| Compound | Space group | Case | Functional | Remark | Result |
|---|---|---|---|---|---|
| YPd2Au8 | - | (100) film, about 7 Å thick (on the ordered crystal's own axes), with Cu for the outermost Au | HISS | doubtful | vacuum work function 4.7 eV |
| Cu8AgPt3(001) slab | C2/m | 19.2 Å slab | r²SCAN+rVV10 | doubtful: the cells may differ in a second way, such as a distortion that only some of them made, so their differences needn't come from the stated change | vacuum work function 5.0 eV |
| AlCuPt2 | P4/mmm | Fe dopant on an Al site, 1 out of 8 | r2SCAN meta-GGA | - | energy of substitution 1.9 eV |
| TaTl2RbSe4 | I-42m | - | HSE06 hybrid DFT | - | median energy of optical excitations 5.271 eV |
| RuNbO4 | I41md | (110) surface, 7.2 Å film | HISS | doubtful: it includes the strain energy of another functional's geometry | E_surf 1.4 J/m2 |
| La3Ba(10-10) slab | R-3m | 10.8 Å slab | HSE06 hybrid DFT | doubtful: it includes the strain energy of another functional's geometry | E_surf 0.6 J/m2 |
| RhSr2(110) slab | Fm-3m | 10.2 Å slab | GGA-PBEsol | - | E_surf 0.6 J/m2 |
| Al11Cu5 | P4mm | Cd dopant on an Al site (site 7 of 7), Cd doping level: 4.55% | GGA-PBEsol | - | density of states within about 0.4 eV of the Fermi energy 0.340 states/eV per atom |
| Fe4Al3B2 | P4/mmm | Zn substituting for Al (next to 2 Al, 4 B and 8 Fe), 1 in 12 | r2SCAN meta-GGA | - | density of states within about 0.4 eV of the Fermi energy 0.535 states/eV per atom |
| BiCuSr | P-6m2 | - | r2SCAN meta-GGA | - | a-axis length 4.579 Å; c-axis lattice parameter 4.639 Å; calculated density 7.100 g/cm3; average nearest-neighbor distance ⟨d_NN⟩ 2.935 Å; closest atom–atom distance 2.643 Å |
| LaTaO4 | Cmc21 | C substituting for O (site 1 of 4), 6.25% C | r2SCAN meta-GGA | - | total spin magnetic moment of the cell 2 μB; highest spin moment of any atom 1.068 μB |
| NiRhY3(010) slab | P21/m | 11.8 Å slab | HSE06 hybrid DFT | - | vacuum work function 3.0 eV |